Calculated properties

| Formula | Symmetry | System | Functional | Remark | Result |
|---|---|---|---|---|---|
| Rb2NaAs | P63/mmc | As-site Ge (GeAs), 1 in 8 | PBEsol | doubtful: the moment doesn't fit the electron count, so bands are partly filled on this k-mesh | net spin magnetisation per cell 1.25 μ_B; maximum site-projected spin moment 0.540 μ_B |
| Ca5ZnO6 | C2/m | Na substituting for Ca (site 3 of 3), 1 in 20 | PBEsol | doubtful: the moment doesn't fit the electron count, so bands are partly filled on this k-mesh | net spin magnetisation per cell 0.764 μ_B; maximum site-projected spin moment 0.046 μ_B |
| ilmenite-type ZnTiO3 | R-3 | Mg substituting for Ti, 1 in 8 | TASK | - | net spin magnetisation per cell 2 μ_B; maximum site-projected spin moment 0.203 μ_B |
| K2CuSb | Cmcm | Sb-site Sn (SnSb), 1 in 8 | r²SCAN | - | net spin magnetisation per cell 1 μ_B; maximum site-projected spin moment 0.136 μ_B |
| chalcopyrite cadmium silicon arsenide | I-42d | Si-site Mn (MnSi), 25% Mn | r²SCAN | - | net spin magnetisation per cell 3 μ_B; maximum site-projected spin moment 3.703 μ_B |
| WMo3S2Se6 | Pmm2 | Fe substituting for Mo (site 2 of 3), 1 in 6 | HSE06 | - | net spin magnetisation per cell 2 μ_B; maximum site-projected spin moment 3.110 μ_B |
| KIO2F2 (potassium difluoroiodate) | Pca21 | I-site Zr (ZrI), 1 in 4 | r²SCAN | - | net spin magnetisation per cell 1 μ_B; maximum site-projected spin moment 0.293 μ_B |
| Pb3Zn3V2TeO14 | P321 | Al substituting for Pb, 1 in 6 | r²SCAN+rVV10 | - | net spin magnetisation per cell 1 μ_B; maximum site-projected spin moment 0.152 μ_B |
| Rb2VF4 | I4/mmm | Cs substituting for Rb, 1 in 8 | vdW-DF2 | - | net spin magnetisation per cell 0.000 μ_B; maximum site-projected spin moment 2.673 μ_B |
| magnesium metasilicate ilmenite | - | Si-site In (InSi), 1 in 8 | PBEsol | - | net spin magnetisation per cell 1 μ_B; maximum site-projected spin moment 0.085 μ_B |
| Cs2AgF5 | P4/mmm | Cs-site Ba (BaCs), 25% Ba | PBEsol+SOC | doubtful: the cells may be in different spin or electronic states, so their differences needn't come from the stated change | net spin magnetisation per cell 0.094 μ_B; maximum site-projected spin moment 0.038 μ_B |
| wolframite-type indium vanadate | P2/c | In-site P (P_In), 1 in 4 | r²SCAN | - | net spin magnetisation per cell 2 μ_B |
| In2AlN3 | R3 | N-site C (CN) (site 2 of 4), 1 in 24 | TASK | - | net spin magnetisation per cell 1 μ_B; maximum site-projected spin moment 0.280 μ_B |
| Ba2MnS3 | Pnma | Al substituting for Mn, 12.5% Al | WC | not the ground state | net spin magnetisation per cell 34 μ_B; maximum site-projected spin moment 4.403 μ_B |
| ZnMnSiO5 | P-1 | Mn-site Re (ReMn) (site 1 of 2), 1 in 4 | PBEsol | not the ground state | net spin magnetisation per cell 12 μ_B; maximum site-projected spin moment 3.102 μ_B |
| BaSrSe2O6 | R-3 | neutral interstitial H atom (H_i), 30-atom cell | r²SCAN+rVV10 | - | net spin magnetisation per cell 1 μ_B |